Relaxed structures from a DFT study of Sn on Ga's site at the As core of the 30° Shockley partial in GaAs (F-43m)

They can include metastable forms and reference structures, such as a clean host or a free molecule. Learned potentials proposed many of the starting structures, and made any amorphous part.

The defect in the dipole's cell (As288Ga287Sn, charge +1), relaxed in r2SCAN:
576
Lattice="21.4436 -19.6645 0.9696 20.3312 19.6645 -0.8532 0 0 16.0337" pbc="T T T"
As 12.502 9.432 -0.36
Ga 28.724 10.219 -0.287
As 17.203 6.135 -0.182
As 24.154 6.121 -0.152
Ga 19.526 6.944 -0.15
Ga 26.46 6.933 -0.205
As 19.492 9.396 -0.163
As 26.427 9.385 -0.21
Ga 14.844 10.229 -0.232
Ga 21.81 10.206 -0.158
As 14.86 12.685 -0.205
Ga 24.115 13.472 -0.151
As 21.917 2.851 -0.071
Ga 17.28 3.686 -0.117
Ga 24.223 3.669 -0.098
As 21.806 12.66 -0.122
Ga 17.193 13.493 -0.132
As 24.133 15.927 -0.076
Ga 22.029 0.399 0.046
As 17.253 15.946 -0.046
Ga 19.583 16.778 -0.019
As 12.981 -0.469 0.145
Ga 15.228 0.406 0.055
Ga 26.86 -2.856 0.237
Ga 12.992 -2.936 0.289
As 29.293 -6.929 0.401
As 31.643 -3.583 0.395
Ga 10.73 -6.313 0.47
Ga 31.623 -6.062 0.495
As 10.758 -3.901 0.476
As 8.392 -7.011 0.595
Ga 6.095 -2.917 0.722
Ga 34 -2.805 0.861
As 6.133 -0.44 0.869
Ga 3.894 0.437 0.968
As 41.224 -0.423 1.099
Ga 38.934 0.412 1.16
As 4.195 2.884 1.211
As 34.162 -0.365 1.279
Ga 6.536 3.705 1.312
As 6.626 6.157 1.37
Ga 34.488 3.746 1.505
As 34.526 6.188 1.536
Ga 8.957 6.963 1.595
Ga 11.331 10.266 1.623
As 32.19 2.994 1.675
As 13.701 6.143 1.731
Ga 29.91 6.992 1.671
As 29.892 9.432 1.694
As 9.578 -0.628 1.765
As 11.498 2.777 1.81
Ga 13.81 3.694 1.81
Ga 27.682 3.676 1.85
As 27.623 6.132 1.79
Ga 16.037 6.956 1.809
As 16.007 9.409 1.787
As 22.964 9.388 1.843
Ga 18.335 10.218 1.84
Ga 25.274 10.198 1.804
As 25.263 12.65 1.835
As 18.44 2.857 1.913
As 25.384 2.855 1.91
Ga 20.754 3.672 1.921
As 20.684 6.124 1.863
Ga 22.998 6.935 1.853
As 18.343 12.672 1.875
Ga 20.663 13.487 1.893
As 23.221 -0.42 2.048
As 30.043 -0.408 1.955
Ga 25.522 0.403 2.009
As 20.709 15.943 1.977
Ga 23.023 16.771 1.959
As 16.284 -0.419 2.117
Ga 11.778 0.33 2.094
Ga 18.583 0.408 2.071
As 18.728 -16.789 2.209
Ga 21.036 -15.955 2.176
As 21.044 -3.685 2.191
Ga 16.413 -2.874 2.218
Ga 23.356 -2.87 2.192
As 21.102 -13.501 2.251
Ga 16.496 -12.67 2.312
Ga 23.418 -12.679 2.263
As 16.501 -10.221 2.335
As 23.446 -10.224 2.289
Ga 18.808 -9.405 2.291
Ga 25.767 -9.408 2.333
As 18.789 -6.953 2.274
As 25.765 -6.953 2.306
Ga 21.1 -6.137 2.257
As 14.12 -3.71 2.311
As 28.051 -3.675 2.284
Ga 30.373 -2.819 2.321
Ga 14.157 -6.166 2.353
Ga 28.09 -6.129 2.378
Ga 9.555 -3.023 2.409
Ga 32.17 0.654 2.377
As 30.445 -10.236 2.489
Ga 11.876 -9.446 2.467
As 11.862 -7.001 2.496
As 32.794 -6.927 2.536
Ga 7.234 -6.209 2.615
As 7.251 -3.763 2.671
Ga 35.138 -6.145 2.759
As 35.191 -3.689 2.843
Ga 7.489 0.407 2.751
Ga 37.547 -2.888 2.937
As 2.829 -0.427 2.977
Ga 0.544 0.42 3.037
As 37.79 -0.436 3.146
Ga 35.507 0.367 3.243
As 7.789 2.824 3.265
As 35.616 2.855 3.46
As 10.165 6.082 3.601
Ga 33.379 6.987 3.56
Ga 10.146 3.602 3.662
Ga 31.085 3.845 3.689
As 31.05 6.26 3.679
Ga 12.499 6.943 3.709
As 12.497 9.413 3.652
Ga 28.738 10.218 3.719
As 28.842 2.86 3.842
As 17.197 6.129 3.83
Ga 26.468 6.945 3.8
As 19.494 9.395 3.845
As 26.433 9.396 3.797
Ga 14.832 10.227 3.779
As 14.848 12.686 3.807
As 14.945 2.853 3.862
As 21.921 2.853 3.935
Ga 17.273 3.676 3.901
Ga 24.224 3.67 3.909
As 24.162 6.124 3.855
Ga 19.521 6.942 3.86
Ga 21.812 10.21 3.851
As 21.818 12.666 3.885
Ga 17.182 13.491 3.882
Ga 24.132 13.484 3.857
As 24.18 15.944 3.93
Ga 22.065 0.403 4.043
Ga 28.914 0.38 3.98
As 17.234 15.945 3.974
Ga 19.561 16.775 3.995
As 19.77 -0.418 4.065
As 26.628 -0.421 4.057
Ga 15.069 0.404 4.091
As 22.174 -16.782 4.176
Ga 17.575 -15.964 4.231
Ga 24.495 -15.947 4.194
As 17.579 -3.691 4.219
As 24.53 -3.69 4.22
Ga 19.881 -2.87 4.186
As 12.746 -0.45 4.219
As 17.637 -13.505 4.299
As 24.577 -13.494 4.27
Ga 19.945 -12.682 4.264
Ga 26.903 -12.673 4.34
As 19.963 -10.226 4.292
Ga 22.277 -9.408 4.29
As 15.328 -6.967 4.342
As 22.264 -6.954 4.271
Ga 17.631 -6.144 4.28
Ga 24.583 -6.142 4.295
Ga 12.945 -2.901 4.307
Ga 26.848 -2.864 4.253
As 13.049 -10.243 4.438
As 26.946 -10.215 4.352
Ga 15.348 -9.416 4.352
As 29.296 -6.923 4.41
As 31.66 -3.58 4.4
Ga 29.277 -9.391 4.467
Ga 10.671 -6.149 4.488
Ga 31.629 -6.06 4.502
As 10.638 -3.667 4.501
As 8.385 -6.998 4.604
Ga 6.168 -2.908 4.722
As 6.413 -0.441 4.819
Ga 34.041 -2.843 4.854
Ga 4.085 0.416 4.938
Ga 32.256 0.649 4.86
As 41.151 -0.425 5.129
Ga 38.863 0.415 5.203
As 4.243 2.874 5.203
As 34.38 -0.431 5.274
Ga 6.584 3.685 5.267
As 6.642 6.144 5.365
Ga 34.51 3.751 5.484
As 34.534 6.192 5.544
As 32.228 2.974 5.638
Ga 8.978 6.943 5.564
Ga 11.328 10.265 5.627
As 11.389 2.785 5.728
As 13.681 6.119 5.738
Ga 29.904 7.001 5.71
As 29.89 9.438 5.714
Ga 13.729 3.658 5.822
Ga 27.673 3.681 5.828
As 27.618 6.137 5.799
Ga 16.017 6.942 5.816
As 16.001 9.398 5.792
Ga 18.33 10.21 5.846
Ga 25.272 10.194 5.813
As 25.258 12.644 5.849
As 30.244 -0.35 5.949
As 18.447 2.857 5.921
As 25.378 2.855 5.919
Ga 20.759 3.672 5.929
As 20.686 6.123 5.87
Ga 22.999 6.934 5.858
As 22.963 9.386 5.851
As 18.344 12.665 5.879
Ga 20.665 13.486 5.896
Ga 18.6 0.407 6.043
Ga 25.484 0.402 6.048
As 20.717 15.942 5.974
Ga 23.031 16.779 5.95
As 16.308 -0.423 6.065
As 23.194 -0.423 6.075
As 18.711 -16.787 6.222
Ga 21.023 -15.953 6.19
As 21.04 -3.687 6.205
Ga 16.414 -2.877 6.212
Ga 23.351 -2.872 6.204
As 21.096 -13.498 6.261
Ga 16.502 -12.668 6.318
Ga 23.413 -12.671 6.273
As 16.503 -10.219 6.348
As 23.446 -10.217 6.298
Ga 18.809 -9.404 6.302
Ga 25.77 -9.399 6.344
As 18.787 -6.953 6.288
As 25.773 -6.943 6.314
Ga 14.162 -6.17 6.348
Ga 21.097 -6.138 6.27
As 14.123 -3.717 6.291
As 28.075 -3.655 6.289
Ga 30.401 -2.782 6.319
Ga 11.619 0.377 6.28
Ga 11.877 -9.449 6.441
As 11.866 -7.007 6.437
Ga 28.101 -6.114 6.385
As 30.449 -10.249 6.491
As 32.79 -6.928 6.547
Ga 7.228 -6.219 6.633
Ga 9.522 -3.015 6.625
As 7.225 -3.777 6.714
Ga 35.132 -6.143 6.778
As 35.176 -3.687 6.879
As 2.868 -0.418 6.912
Ga 7.348 0.434 6.946
Ga 37.526 -2.877 6.958
Ga 0.578 0.421 6.991
As 37.705 -0.418 7.202
As 9.512 -0.619 7.256
Ga 35.41 0.444 7.335
As 7.755 2.854 7.285
As 35.598 2.901 7.481
Ga 10.14 3.612 7.632
As 10.154 6.089 7.603
Ga 33.371 6.991 7.567
Ga 31.087 3.726 7.675
As 31.07 6.178 7.678
Ga 12.489 6.943 7.709
As 12.495 9.413 7.657
Ga 28.724 10.219 7.73
As 28.815 2.884 7.84
As 17.2 6.135 7.834
Ga 26.461 6.934 7.811
As 26.428 9.385 7.807
Ga 14.833 10.22 7.785
As 14.857 12.678 7.812
Ga 29.001 0.44 7.913
As 14.953 2.853 7.854
As 21.919 2.851 7.946
Ga 17.268 3.685 7.9
Ga 24.224 3.669 7.919
As 24.154 6.121 7.865
Ga 19.523 6.944 7.867
As 19.492 9.395 7.854
Ga 21.809 10.206 7.859
As 21.806 12.661 7.894
Ga 17.189 13.489 7.885
Ga 24.116 13.474 7.866
As 24.136 15.929 7.94
As 26.7 -0.408 8.033
As 17.252 15.944 7.97
Ga 19.581 16.777 7.997
As 19.727 -0.417 8.083
Ga 15.218 0.413 8.071
Ga 22.03 0.399 8.063
As 22.187 -16.783 8.171
Ga 17.575 -15.958 8.247
Ga 24.512 -15.951 8.181
As 17.563 -3.687 8.229
As 24.541 -3.682 8.226
Ga 19.868 -2.868 8.196
As 12.972 -0.46 8.16
As 17.636 -13.501 8.31
As 24.582 -13.497 8.267
Ga 19.944 -12.68 8.275
Ga 26.912 -12.686 8.331
As 19.966 -10.224 8.301
Ga 22.28 -9.405 8.299
As 22.27 -6.951 8.279
Ga 17.619 -6.142 8.291
Ga 24.589 -6.135 8.301
Ga 12.988 -2.924 8.306
Ga 26.86 -2.855 8.253
As 13.028 -10.223 8.447
As 26.948 -10.224 8.356
Ga 15.337 -9.416 8.361
As 15.314 -6.964 8.353
As 29.293 -6.93 8.417
As 31.643 -3.583 8.411
Ga 29.278 -9.4 8.465
Ga 10.73 -6.311 8.487
Ga 31.622 -6.062 8.511
As 10.758 -3.9 8.493
As 8.393 -7.011 8.612
Ga 6.098 -2.906 8.734
Ga 34 -2.805 8.878
As 6.135 -0.429 8.871
Ga 3.897 0.442 8.98
As 41.222 -0.424 9.114
Ga 38.932 0.412 9.176
As 4.211 2.886 9.218
As 34.163 -0.365 9.296
Ga 6.565 3.694 9.27
As 6.63 6.15 9.381
Ga 34.488 3.746 9.523
As 34.526 6.188 9.553
Ga 8.971 6.945 9.561
Ga 11.328 10.262 9.632
As 11.433 2.808 9.688
As 32.19 2.994 9.692
As 13.693 6.135 9.736
Ga 29.91 6.992 9.689
As 29.892 9.432 9.711
As 9.582 -0.627 9.781
Ga 13.749 3.682 9.812
As 27.624 6.132 9.807
Ga 16.025 6.951 9.822
As 16.004 9.405 9.802
Ga 25.273 10.198 9.82
As 18.441 2.856 9.925
As 25.385 2.855 9.928
Ga 20.754 3.672 9.937
Ga 27.682 3.676 9.867
As 20.684 6.123 9.879
Ga 22.997 6.935 9.87
As 22.963 9.388 9.859
Ga 18.331 10.215 9.855
As 18.341 12.67 9.892
As 25.263 12.65 9.851
Ga 20.661 13.486 9.909
As 30.043 -0.408 9.971
Ga 25.522 0.403 10.026
As 20.708 15.942 9.993
Ga 23.023 16.771 9.972
As 16.282 -0.418 10.129
As 23.221 -0.42 10.065
Ga 11.763 0.391 10.089
Ga 18.581 0.408 10.086
As 18.726 -16.789 10.225
Ga 21.034 -15.955 10.19
As 21.044 -3.685 10.208
Ga 16.412 -2.872 10.234
Ga 23.356 -2.87 10.209
As 21.101 -13.501 10.267
Ga 16.496 -12.671 10.329
Ga 23.417 -12.679 10.275
As 23.445 -10.224 10.305
Ga 18.808 -9.405 10.308
Ga 25.767 -9.407 10.346
As 18.789 -6.953 10.291
As 25.765 -6.952 10.322
Ga 21.1 -6.137 10.274
As 14.121 -3.711 10.322
As 28.051 -3.674 10.301
Ga 30.373 -2.819 10.337
As 16.501 -10.221 10.352
Ga 14.157 -6.166 10.369
Ga 28.089 -6.128 10.392
Ga 9.555 -3.018 10.424
Ga 32.17 0.654 10.394
As 30.447 -10.248 10.497
Ga 11.876 -9.446 10.484
As 11.862 -7.002 10.512
As 32.794 -6.929 10.552
Ga 7.234 -6.208 10.63
As 7.25 -3.762 10.682
Ga 35.137 -6.146 10.774
Ga 7.493 0.405 10.753
As 35.191 -3.69 10.86
Ga 37.547 -2.889 10.954
As 2.827 -0.427 10.988
Ga 0.543 0.42 11.051
As 37.79 -0.436 11.163
Ga 35.507 0.366 11.26
As 7.784 2.825 11.26
As 35.616 2.855 11.477
Ga 10.141 3.611 11.571
As 10.165 6.087 11.599
Ga 33.379 6.986 11.578
Ga 31.085 3.845 11.707
As 31.051 6.259 11.697
Ga 12.499 6.944 11.709
As 12.497 9.413 11.664
Ga 28.738 10.219 11.735
As 17.196 6.127 11.841
Ga 26.468 6.945 11.817
As 26.433 9.397 11.814
Ga 14.833 10.226 11.793
As 14.848 12.686 11.823
As 14.942 2.852 11.853
As 28.842 2.86 11.859
Ga 17.27 3.675 11.909
Ga 24.224 3.67 11.926
As 24.162 6.124 11.871
Ga 19.52 6.941 11.875
As 19.493 9.395 11.861
Ga 21.812 10.209 11.867
As 21.817 12.665 11.901
Ga 17.182 13.491 11.899
Ga 24.13 13.482 11.873
As 24.177 15.942 11.945
Ga 28.914 0.38 11.997
As 21.921 2.853 11.951
As 17.234 15.945 11.991
Ga 19.561 16.775 12.011
As 19.77 -0.418 12.081
As 26.628 -0.421 12.074
Ga 15.068 0.406 12.104
Ga 22.065 0.403 12.06
As 22.175 -16.782 12.188
Ga 17.576 -15.964 12.248
Ga 24.497 -15.948 12.192
As 17.579 -3.691 12.235
As 24.531 -3.69 12.237
Ga 19.881 -2.87 12.203
As 12.744 -0.451 12.204
As 17.637 -13.505 12.316
As 24.575 -13.494 12.283
Ga 19.945 -12.682 12.28
Ga 26.901 -12.672 12.336
As 19.963 -10.226 12.309
Ga 22.277 -9.408 12.306
As 22.264 -6.954 12.288
Ga 17.631 -6.144 12.297
Ga 24.583 -6.142 12.311
Ga 12.945 -2.903 12.314
Ga 26.848 -2.864 12.27
As 26.945 -10.215 12.364
Ga 15.349 -9.416 12.368
As 15.329 -6.967 12.358
As 29.296 -6.923 12.423
As 31.66 -3.58 12.416
As 13.05 -10.243 12.455
Ga 29.276 -9.391 12.467
Ga 10.671 -6.15 12.504
Ga 31.629 -6.06 12.515
As 10.638 -3.667 12.515
As 8.384 -6.997 12.62
Ga 6.164 -2.917 12.732
As 6.403 -0.45 12.817
Ga 34.041 -2.843 12.87
Ga 4.078 0.411 12.949
Ga 32.257 0.649 12.877
As 41.152 -0.425 13.145
Ga 38.863 0.415 13.219
As 4.227 2.871 13.213
Ga 6.555 3.698 13.223
As 34.381 -0.431 13.291
As 6.631 6.15 13.375
Ga 34.51 3.751 13.502
Ga 8.957 6.967 13.528
As 11.447 2.736 13.628
As 34.534 6.192 13.561
Ga 11.332 10.269 13.636
As 32.228 2.973 13.655
As 13.686 6.122 13.745
Ga 29.904 7.002 13.727
As 29.89 9.439 13.731
Ga 13.775 3.665 13.829
Ga 27.673 3.681 13.845
As 27.618 6.137 13.815
Ga 16.026 6.944 13.83
As 16.002 9.4 13.807
Ga 25.272 10.194 13.83
As 18.446 2.857 13.932
As 25.377 2.855 13.937
Ga 20.758 3.672 13.944
As 20.686 6.123 13.885
Ga 22.999 6.934 13.875
As 22.963 9.386 13.867
Ga 18.332 10.211 13.862
As 25.258 12.645 13.865
As 18.345 12.666 13.896
Ga 20.665 13.486 13.913
As 30.244 -0.351 13.966
As 20.717 15.942 13.991
Ga 23.031 16.777 13.967
As 16.309 -0.424 14.077
As 23.194 -0.423 14.092
Ga 18.601 0.407 14.059
Ga 25.484 0.402 14.065
As 18.713 -16.787 14.238
Ga 21.026 -15.953 14.204
As 21.04 -3.687 14.222
Ga 16.415 -2.878 14.228
Ga 23.351 -2.872 14.221
As 21.097 -13.499 14.278
Ga 16.502 -12.668 14.335
Ga 23.413 -12.671 14.286
As 23.446 -10.218 14.314
Ga 18.809 -9.405 14.319
As 18.787 -6.953 14.305
As 25.773 -6.944 14.331
Ga 21.098 -6.139 14.286
As 14.123 -3.716 14.301
As 28.075 -3.656 14.306
Ga 30.401 -2.782 14.336
Ga 11.641 0.335 14.282
As 16.503 -10.218 14.365
Ga 25.77 -9.4 14.357
Ga 14.162 -6.17 14.363
Ga 28.101 -6.115 14.4
As 30.446 -10.233 14.5
Ga 11.876 -9.449 14.458
As 11.865 -7.007 14.453
As 32.791 -6.925 14.562
Ga 7.228 -6.219 14.649
Ga 9.524 -3.02 14.639
As 7.224 -3.776 14.73
Ga 35.133 -6.142 14.793
As 35.176 -3.685 14.896
As 2.869 -0.418 14.93
Ga 37.527 -2.876 14.975
Ga 0.578 0.421 15.008
Ga 7.329 0.375 14.953
As 37.706 -0.418 15.219
As 9.517 -0.617 15.274
As 7.616 2.821 15.299
Ga 35.411 0.444 15.351
As 35.599 2.901 15.498
As 10.157 6.222 15.618
Ga 33.371 6.991 15.584
Sn 10.137 3.595 15.677
Ga 31.086 3.726 15.692
As 31.07 6.178 15.694
Ga 12.544 6.97 15.728
Ga 29.001 0.44 15.93
As 14.964 2.848 15.87
As 28.814 2.884 15.856
As 19.727 -0.416 16.099
As 26.7 -0.409 16.05
As 22.187 -16.783 16.189
Ga 24.509 -15.948 16.199
As 17.563 -3.687 16.246
As 24.541 -3.683 16.243
Ga 19.868 -2.868 16.212
Ga 17.576 -15.958 16.264
As 17.637 -13.501 16.327
As 24.58 -13.496 16.285
Ga 19.945 -12.68 16.292
Ga 26.907 -12.684 16.349
As 19.967 -10.225 16.318
Ga 22.28 -9.406 16.316
As 22.27 -6.952 16.296
Ga 17.619 -6.142 16.307
Ga 24.589 -6.136 16.318
As 26.946 -10.224 16.373
Ga 15.337 -9.415 16.378
As 15.313 -6.962 16.37
As 13.028 -10.223 16.464
Ga 29.275 -9.399 16.483
